Simulation summary

Calculations on a surface F atom (bonded to Si, and to Zr of the adsorbate; 0.5 Å below the adsorbate-free surface's top heavy atom) beside intact adsorbed ZrCl4 on SiO₂ (amorphous, 4.1 surface F per nm²) (adsorbate coverage of 0.69 per nm²) with r²SCAN+rVV10 (remark: one small patch, and a learned potential made the glass; the surface is metastable, as it has a lower form) yield a r(F-Si) of 1.58 Å and a surface–adsorbate F–Zr bond length of 2.67 Å.
Calculations on a surface F atom (bonded to Si, and to Ti of the adsorbate; 0.1 Å above the adsorbate-free surface's top heavy atom) beside intact adsorbed Ti(NMe2)4 on Si(100)-(2×1), with one F on each dimer atom (coverage 0.85 per nm²) with r²SCAN+rVV10 (remark: partly dissociated, with a bond stretched by over 18%; at best metastable, as a reacted form is lower) yield a r(F-Si) of 1.88 Å and a surface–adsorbate F–Ti bond length of 2.18 Å.